[PBEsol] IrNiZn6 (Pmm2): min. optical phonon freq. at Γ (imag. as negative) = 78.61 cm-1
[PET-MAD-S 1.6 (machine-learned potential)] Al7P2Bi3Sb2 (Cm): min. optical phonon freq. at Γ (imag. as negative) = 37.65 cm-1